DFT results

compound & symmetry & system & functional & remark & result & measured \\
\hline
Mn2Ga5 & P4/mbm & at 6 GPa & DFT (PBEsol) & - & lattice parameter a 8.562 angstrom; length of lattice vector c 2.619 angstrom; density 7.930 g/cc; mean distance to the closest neighbouring atom 2.555 angstrom; min. Ga–1NN distance 2.524 angstrom; distance from gallium to the furthest atom in its first coordination sphere 2.804 angstrom & Mn2Ga5 (Mn2Hg5 type, P4/mbm) at ambient pressure: a = 8.803, c = 2.694 Å \\
PdMn & P4/mmm & - & WC & - & magnetic moment 0.0 μ_B/atom & - \\
1T-niobium diselenide & - & uniaxially strained by -2.4% along [1$\bar{1}$00] & r2SCAN+D3(BJ) & - & ⟨ε$_{⊥}$⟩ 0.530 % & - \\
ScZn$_{3}$AlO$_{6}$ & R3m & under biaxial strain of -1.5% in the (11$\bar{2}$0) plane & DFT (PBEsol) & - & average volume per atom 11 Å^3/atom & - \\
Au & Fm-3m & -1.2% uniaxial strain along [110] & DFT-LDA & - & density of states within about 0.2 eV of the Fermi energy 0.281 states/eV per atom; Fermi velocity averaged over the Fermi surface 13.47 10⁵ m/s & - \\
Li$_{2}$MgNi$_{3}$H$_{9}$ & P$\bar{3}$m1 & under biaxial strain of +3% in the (0001) plane & vdW-DF-C09 & - & density of states within about 0.4 eV of the Fermi energy 0.142 states/eV per atom; E(ε) − E(0) 6.728 meV atom⁻¹; average of the two in-plane principal stresses (tension taken as positive) 5.066 GPa & - \\
Pt$_{2}$Al$_{3}$ & P$\bar{3}$m1 & under uniaxial strain of +2.4% in the [0001] direction, other dimensions fixed & r2SCAN meta-GGA & without LO-TO splitting & maximum zone-center phonon frequency (no LO-TO splitting) 330 cm^-1 & - \\
YPd$_{5}$Al$_{4}$ & P4/mmm & uniaxially strained by +0.75% along [100] & vdW-DF2 & doubtful & density of states within about 0.2 eV of the Fermi energy 0.394 states/eV per atom & - \\
Cr$_{2}$Al$_{9}$ & P2$_{1}$/c & - & r2SCAN meta-GGA & - & magnetic moment 0.2 μ_B/atom & - \\
C$_{8}$H$_{12}$P$_{4}$ & P$\bar{1}$ & - & HSE06+D3 & - & average volume per atom 13 Å^3/atom & - \\
Sr$_{2}$In$_{6}$Ge & P$\bar{3}$m1 & - & r2SCAN+SOC & - & formation energy from the elements -0.4 eV/atom & - \\
Fe$_{3}$Mo & Pm$\bar{3}$n & - & PET-OMat-S (machine-learned potential) & - & speed of sound (longitudinal, polycrystalline) 5.988 km/s; polycrystalline shear wave velocity 3.158 km/s; θ$_{D}$ from elastic constants 453.0 K & - \\
ZrPdSi & Pnma & at 4 GPa & PET-MAD-S 1.6+D3(BJ) (machine-learned potential) & - & average volume per atom 16 Å^3/atom & - \\
Cu2HgSnTe4 & I-42m, No. 121 & (100) biaxial strain, ε = +1.5% & DFT (PBEsol) & - & E(ε) − E(0) 2.179 meV atom⁻¹; average of the two in-plane principal stresses (tension taken as positive) 0.809 GPa & - \\
Na$_{4}$MgSi$_{2}$Se$_{6}$ & C2 & under uniaxial strain of -3% in the [100] direction, other dimensions fixed & DFT (PBEsol) & - & E(ε) − E(0) 5.003 meV atom⁻¹; σ (uniaxial, tension positive) -2.085 GPa & - \\
Ge$_{3}$SnSe$_{2}$Te$_{2}$ & P4mm & uniaxially strained by +1.6% along [110] & HSE06 hybrid DFT & - & calculated band gap E$_{g}$ 0.6 eV & - \\
Pb$_{7}$SiC$_{4}$ & P3m1 & - & PET-MAD-S 1.6 (machine-learned potential) & - & lowest Γ-point phonon frequency excluding acoustic modes (imaginary reported as negative) 11.22 cm^-1 & - \\
FeCo$_{8}$ & I4/mmm & under uniaxial strain of +2% in the [110] direction, other dimensions fixed & HSE06 hybrid DFT & - & calculated band gap E$_{g}$ 0.0 eV & - \\
HfTaSnSe$_{6}$ & P3m1 & - & OFR2 & - & density of states within about 0.2 eV of the Fermi energy 0.284 states/eV per atom & - \\
Cr$_{3}$MnSe$_{8}$ & R$\bar{3}$m & under biaxial strain of -4.5% in the (0001) plane & r2SCAN+rVV10 & - & density of states within about 0.4 eV of the Fermi energy 0.423 states/eV per atom; DOS spin polarization near E$_{F}$ 62.83 %; maximum site-projected spin moment 3.208 μB; E(ε) − E(0) 29.91 meV atom⁻¹; average of the two in-plane principal stresses (tension taken as positive) -5.008 GPa & - \\
InGa$_{6}$As$_{7}$ & R3m & - & HSE06 hybrid DFT & - & calculated band gap E$_{g}$ 1.0 eV & - \\
Pt$_{5}$PdS$_{12}$ & C2/m & under uniaxial strain of +1.6% in the [100] direction, other dimensions fixed & r2SCAN+D3(BJ) & - & mean distance to the closest neighbouring atom 2.389 angstrom; min. Pd–1NN distance 2.394 angstrom; distance from palladium to the furthest atom in its first coordination sphere 2.402 angstrom & - \\
YAu$_{4}$Hg$_{2}$ & I4/mmm & - & MS2 & - & density of states within about 0.2 eV of the Fermi energy 0.402 states/eV per atom & - \\
Sc3Sn & Pm-3m & - & vdW-DF-cx & - & average volume per atom 22 Å^3/atom & - \\